First-principles data

## Y3InO (space group I4/mmm)
r²SCAN results
11 component of the elastic stiffness tensor in Voigt notation: 104 GPa
12 component of the elastic stiffness tensor in Voigt notation: 85.2 GPa
13 component of the elastic stiffness tensor in Voigt notation: 38.2 GPa
33 component of the elastic stiffness tensor in Voigt notation: 126 GPa
44 component of the elastic stiffness tensor in Voigt notation: 39.5 GPa
66 component of the elastic stiffness tensor in Voigt notation: 59.9 GPa